Calculated properties

Ca3In2As4 (C2/m); HSE06 hybrid DFT; mean separation ⟨d⟩ between calcium and its 5 closest neighbors 3.019 Å